First-principles data

r²SCAN+SOC predicts that germanium replacing indium in Y2Sc3InN6 (space group Pmmm, orthorhombic) (1-in-4 replacement) has a calculated largest E_g near the Fermi energy of 0.931 eV and a calculated highest occupied to lowest unoccupied eigenvalue gap of 0.000 eV.